{"formula": "orthorhombic YSc2RhAl3Si2", "sg": "Amm2, no. 38", "xc": "r²SCAN", "single-crystal elastic constant C11 [GPa]": 212, "single-crystal elastic constant C12 [GPa]": 70.1, "single-crystal elastic constant C13 [GPa]": 72.6, "single-crystal elastic constant C22 [GPa]": 213, "single-crystal elastic constant C23 [GPa]": 51.4, "single-crystal elastic constant C33 [GPa]": 203}
{"formula": "orthorhombic Mg2Pt2Zn", "sg": "Immm, no. 71", "xc": "r²SCAN", "single-crystal elastic constant C11 [GPa]": 205, "single-crystal elastic constant C12 [GPa]": 114, "single-crystal elastic constant C13 [GPa]": 67.6, "single-crystal elastic constant C22 [GPa]": 270, "single-crystal elastic constant C23 [GPa]": 57.1, "single-crystal elastic constant C33 [GPa]": 140}
{"formula": "orthorhombic Sr3SiO", "sg": "Pnma, no. 62", "xc": "r²SCAN+rVV10", "single-crystal elastic constant C44 [GPa]": 36.7, "single-crystal elastic constant C55 [GPa]": 38.8, "single-crystal elastic constant C66 [GPa]": 38.3}
{"formula": "tetragonal Sr4CaFe5O15", "sg": "P4/m, no. 83", "xc": "r²SCAN+U", "single-crystal elastic constant C11 [GPa]": 296, "single-crystal elastic constant C12 [GPa]": 95.8, "single-crystal elastic constant C13 [GPa]": 106, "single-crystal elastic constant C33 [GPa]": 291, "single-crystal elastic constant C44 [GPa]": 108, "single-crystal elastic constant C66 [GPa]": 95.4}
{"formula": "tetragonal Pd2AgAl", "sg": "P4/mmm, no. 123", "xc": "r²SCAN", "single-crystal elastic constant C11 [GPa]": 215, "single-crystal elastic constant C12 [GPa]": 104, "single-crystal elastic constant C13 [GPa]": 128, "single-crystal elastic constant C33 [GPa]": 178, "single-crystal elastic constant C44 [GPa]": 73.0, "single-crystal elastic constant C66 [GPa]": 47.9}
{"formula": "tetragonal BaRhZnIn2", "sg": "P4/mmm, no. 123", "xc": "r²SCAN", "single-crystal elastic constant C11 [GPa]": 170, "single-crystal elastic constant C12 [GPa]": 16.2, "single-crystal elastic constant C13 [GPa]": 16.3, "single-crystal elastic constant C33 [GPa]": 139, "single-crystal elastic constant C44 [GPa]": 19.1, "single-crystal elastic constant C66 [GPa]": 12.3}
{"formula": "monoclinic La2CuFeO6", "sg": "P2_1/c, no. 14", "xc": "r²SCAN+U", "single-crystal elastic constant C11 [GPa]": 296, "single-crystal elastic constant C12 [GPa]": 125, "single-crystal elastic constant C13 [GPa]": 133, "single-crystal elastic constant C22 [GPa]": 243, "single-crystal elastic constant C23 [GPa]": 90.5, "single-crystal elastic constant C33 [GPa]": 270}
{"formula": "rhombohedral Sn4Bi3", "sg": "R-3m, no. 166", "xc": "r²SCAN+rVV10", "single-crystal elastic constant C11 [GPa]": 81.8, "single-crystal elastic constant C12 [GPa]": 25.1, "single-crystal elastic constant C13 [GPa]": 39.3, "single-crystal elastic constant C33 [GPa]": 63.5, "single-crystal elastic constant C44 [GPa]": 39.2, "single-crystal elastic constant C14 [GPa]": 17.8}
{"formula": "Y5Ag2", "sg": "C2/c", "xc": "r²SCAN", "single-crystal elastic constant C46 [GPa]": 1.9}
{"formula": "monoclinic Mg3Ni4Ga2", "sg": "C2/m, no. 12", "xc": "r²SCAN", "single-crystal elastic constant C44 [GPa]": 56.1, "single-crystal elastic constant C55 [GPa]": 26.1, "single-crystal elastic constant C66 [GPa]": 37.7, "single-crystal elastic constant C15 [GPa]": 5.8, "single-crystal elastic constant C25 [GPa]": 8.1, "single-crystal elastic constant C35 [GPa]": 3.4}
{"formula": "monoclinic Y2O3", "sg": "P2_1/m, no. 11", "xc": "r²SCAN", "single-crystal elastic constant C44 [GPa]": 51.7, "single-crystal elastic constant C55 [GPa]": 80.1, "single-crystal elastic constant C66 [GPa]": 13.3, "single-crystal elastic constant C15 [GPa]": 5.2, "single-crystal elastic constant C25 [GPa]": -3.6, "single-crystal elastic constant C35 [GPa]": -6.2}
{"formula": "BaMgZn", "sg": "C2/m", "xc": "r²SCAN", "single-crystal elastic constant C11 [GPa]": 33.2, "single-crystal elastic constant C12 [GPa]": 20.9, "single-crystal elastic constant C13 [GPa]": 14.0, "single-crystal elastic constant C22 [GPa]": 44.5, "single-crystal elastic constant C23 [GPa]": 14.5, "single-crystal elastic constant C33 [GPa]": 40.1}
{"formula": "orthorhombic CsFeF4", "sg": "Pmma, no. 51", "xc": "r²SCAN+U", "single-crystal elastic constant C11 [GPa]": 114, "single-crystal elastic constant C12 [GPa]": 20.6, "single-crystal elastic constant C13 [GPa]": 17.7, "single-crystal elastic constant C22 [GPa]": 150, "single-crystal elastic constant C23 [GPa]": 27.0, "single-crystal elastic constant C33 [GPa]": 68.2}
{"formula": "orthorhombic MgRh5Al6", "sg": "Immm, no. 71", "xc": "r²SCAN", "single-crystal elastic constant C11 [GPa]": 312, "single-crystal elastic constant C12 [GPa]": 137, "single-crystal elastic constant C13 [GPa]": 81.0, "single-crystal elastic constant C22 [GPa]": 254, "single-crystal elastic constant C23 [GPa]": 140, "single-crystal elastic constant C33 [GPa]": 312}
{"formula": "BiGeF5", "sg": "P1", "xc": "r²SCAN", "single-crystal elastic constant C45 [GPa]": -1.2, "single-crystal elastic constant C46 [GPa]": -0.1, "single-crystal elastic constant C56 [GPa]": 3.3}
{"formula": "monoclinic Ca3Ga2Si4", "sg": "C2/m, no. 12", "xc": "r²SCAN", "single-crystal elastic constant C46 [GPa]": -1.9}